Computed values

- tetragonal titanium trialuminide (I4/mmm), off-center Cl on the Ti site, D0₂₂ phase: RPBE (remark: not checked against measurements) relative formation energy of Cl (most stable site = 0) under extreme Al-rich conditions, at which a native defect forms at no energy cost 0.00 eV, relative formation energy of Cl (most stable site = 0) under extreme Ti-rich conditions, at which a native defect forms at no energy cost 1.86 eV, defect formation energy relative to the lowest-energy Cl site, with chemical potentials halfway between their extremes 0.66 eV